Calculated properties

compound & space group & system & method & energy quantum of the softest of the three localised chlorine vibrations with the host held fixed [meV] & second-lowest of the three local vibrational mode energies of Cl (host atoms fixed) [meV] & highest vibrational mode energy ħω of Cl (host atoms fixed) [meV] \\
\hline
TiAlN$_2$ & No. 141 & Cl at an interstitial site, another low site, Cl takes a site of N and pushes that atom out, Cl next to 3 Al and 3 Ti and 5 N, host N displaced off the lattice sites, 0.10 Å from the nearest ideal N site & r²SCAN & 35 & 43 & 53 \\